Simulation summary

| Formula | Case | Method | Remark | Result |
|---|---|---|---|---|
| COS adsorbed on the fluorinated α-Al$_2$O$_3$(0001) surface with a bridging F density of 15.3 nm⁻² | coverage 0.73 per nm², intact | RPBE-D3//r²SCAN+rVV10 | not checked against measurements | adsorption energy (negative if bound) -0.20 eV |
| TiCp2Cl2 adsorbed on α-cristobalite SiO2(101) with 4.9 single silanols per nm² | coverage 0.61 per nm², intact | rev-vdW-DF2//r²SCAN+rVV10 | the same calculation in r2SCAN+rVV10 missed its lab check | adsorption energy (negative if bound) -0.84 eV |
| CO adsorbed on Si-terminated C54 TiSi$_2$(111) with 13.2 × 10¹⁴ atoms/cm² of predeposited Si | 1.36 nm² cell | optB88-vdW//rev-vdW-DF2 | the same calculation in rev-vdW-DF2 missed its lab check on clean surfaces; the surface itself rearranges; the search may have missed a lower arrangement of the layer | adsorption energy E$_{ads}$ (negative = bound) -0.90 eV; weakening of adsorption relative to the clean surface (positive if weaker) 0.38 eV |
| AlMe3 adsorbed on the bare (111) surface of Cu$_2$O | coverage 0.81 per nm², intact | RPBE-D3//r²SCAN+rVV10 | not checked against measurements; counts from the monomer, though the vapour can be largely dimers; at best metastable, as a reacted form is lower in r2SCAN+rVV10 | adsorption energy (negative if bound) -2.35 eV |
| W(CO)$_6$ adsorbed on chlorinated m-HfO$_2$(-111) (2.3 nm⁻² terminal Cl, 6.9 nm⁻² bridging Cl) | coverage 0.76 per nm², intact | HSE06-D3//r²SCAN+rVV10 | not checked against measurements | adsorption energy (negative if bound) -0.63 eV |
| MoF$_6$ on β-Si$_3$N$_4$(0001) with surface coverages of 6.0 OH/nm² and 6.0 NH/nm² | coverage 0.67 per nm², intact | RPA+rSE@PBEsol//r²SCAN+rVV10 | not checked against measurements; the surface is metastable, as it has a lower form; a bond of the surface opens | adsorption energy (negative if bound) -0.39 eV |
| H$_2$(ad) on a Ru(0001) slab preloaded with 1.3 C5H4Et groups per nm² | 1.59 nm² cell | optB88-vdW//rev-vdW-DF2 | the same calculation in rev-vdW-DF2 missed its lab check on clean surfaces; an adsorbed state may be short-lived | adsorption energy E$_{ads}$ (negative = bound) -0.41 eV |
| SiCl$_3$I/Mo$_3$Si(110) (Si-terminated) | - | rev-vdW-DF2 | this method missed its lab check; an adsorbed state has a lower form, perhaps behind a barrier | adsorption energy E$_{ads}$ (negative = bound) -0.72 eV; E$_f$ (vs. HCl(g), SiH$_4$(g), HI(g), H$_2$(g)) -3.72 eV |
| H2 adsorbed on Rh(111) precovered with 7.9 H per nm² | 1.01 nm² cell | RPBE//rev-vdW-DF2 | the same calculation in rev-vdW-DF2 missed its lab check on clean surfaces | adsorption energy E$_{ads}$ (negative = bound) -0.12 eV |
| SiH2(NEt2)2 adsorbed on Si(100)-(2×1), with one F on each dimer atom | coverage 0.42 per nm², intact | rev-vdW-DF2//r²SCAN+rVV10 | not checked against measurements | adsorption energy (negative if bound) -0.54 eV |
| SiH$_4$ on clean Mo(110) | coverage 0.89 per nm², intact | RPBE | the same calculation in r2SCAN+rVV10 missed its lab check; partly dissociated, with a bond stretched by over 18%; at best metastable, as a reacted form is lower in r2SCAN+rVV10 | adsorption energy (negative if bound) -1.87 eV |
| acetic acid adsorbed on amorphous InGaZnO4 with 6.9 OH per nm² | coverage 0.86 per nm², intact | RPBE-D3//r²SCAN+rVV10 | not checked against measurements; one small patch, and a learned potential made the glass; the surface is metastable, as it has a lower form | adsorption energy (negative if bound) -0.94 eV |
| AlMe3 adsorbed on hydroxylated MgO(111), with 13.1 bridging OH per nm² | coverage 1.09 per nm², intact | r²SCAN+rVV10 | not checked against measurements; counts from the monomer, though the vapour can be largely dimers | adsorption energy (negative if bound) -1.69 eV |
| atomic O adsorbed on TiN(111), with a full layer of F in the places of the next N | coverage 1.08 per nm² | RPBE | not checked against measurements; an idealized termination; a bond of the surface opens | adsorption energy (negative if bound) -5.30 eV; E$_{ad}$ referenced to 0.5 O$_2$ -2.40 eV |
| SiH(NMe2)3 adsorbed on bare Ir(111) | coverage 0.98 per nm², intact | rev-vdW-DF2 | the same calculation in r2SCAN+rVV10 missed its lab check; at best metastable, as a reacted form is lower in r2SCAN+rVV10 | adsorption energy (negative if bound) -1.56 eV |
| AlMe3 adsorbed on the bare (110) surface of GaSb | coverage 0.63 per nm², intact | ωB97M-V//r²SCAN+rVV10 | the same calculation in r2SCAN+rVV10 missed its lab check; counts from the monomer, though the vapour can be largely dimers | adsorption energy (negative if bound) -1.06 eV |
| H2S adsorbed on fluorinated anatase TiO2(101), with 5.2 terminal F and 5.2 bridging F per nm² | coverage 0.86 per nm², intact | r²SCAN+rVV10 | not checked against measurements; the gap nearly closes, so it's sensitive to the cell and method | adsorption energy (negative if bound) -0.24 eV |
| SiH3(NMe2) adsorbed on fluorinated wurtzite ZnO(10-10), with 11.9 F per nm² | coverage 0.75 per nm², intact | HSE06-D3//r²SCAN+rVV10 | not checked against measurements; the surface is metastable, as it has a lower form; at best metastable, as a reacted form is lower in r2SCAN+rVV10; a bond of the surface opens | adsorption energy (negative if bound) -1.32 eV |
| ZnMe2 adsorbed on bare monoclinic ZrO2(-111) | coverage 0.75 per nm², intact | RPBE-D3//r²SCAN+rVV10 | not checked against measurements | adsorption energy (negative if bound) -0.64 eV |
| benzaldehyde adsorbed on diamond(100)-(2×1), with one H on each dimer atom | coverage 0.99 per nm², intact | rev-vdW-DF2//r²SCAN+rVV10 | not checked against measurements | adsorption energy (negative if bound) -0.47 eV |
| SiH$_4$ on Si-terminated tetragonal WSi$_2$(112) | - | r²SCAN+rVV10//rev-vdW-DF2 | the same calculation in rev-vdW-DF2 missed its lab check | adsorption energy E$_{ads}$ (negative = bound) -0.23 eV |
| BCl$_3$ on an AlN(0001) slab with NH$_2$ on three out of four top Al atoms and NH$_3$ on the others | coverage 1.00 per nm², intact | RPBE-D3//r²SCAN+rVV10 | not checked against measurements; the slab has an unscreened polarization field | adsorption energy (negative if bound) -0.83 eV |
| Al(N(CH3)2)2(EtCp) adsorbed on Al/Co-terminated CoAl(110) | - | optB88-vdW//rev-vdW-DF2 | the same calculation in rev-vdW-DF2 missed its lab check | adsorption energy E$_{ads}$ (negative = bound) -3.20 eV; reaction energy to form it from solid aluminum and gaseous CH$_4$, NH$_3$ and H$_2$ 6.79 eV |